Calculated properties

[r2SCAN+U] Li4FePtO6 (C2): energy of formation = -1.71 eV/atom
[r²SCAN] Ca4CuAg3 (Pmm2): energy of formation = -0.24 eV/atom
[r²SCAN] Ca2Ag12Ga5 (R-3m): energy of formation = -0.14 eV/atom
[r²SCAN] HfTi2Pd4As4 (Pm): energy of formation = -0.78 eV/atom
[r²SCAN] CaYPt2Ga2 (P-3m1): energy of formation = -1.05 eV/atom
[r2SCAN+U] TlAgPuCl6 (P-31c): energy of formation = -1.55 eV/atom
[r²SCAN] HfTiCoCu (F-43m): energy of formation = -0.21 eV/atom
[r²SCAN] CaYPd2In4 (Amm2): energy of formation = -0.73 eV/atom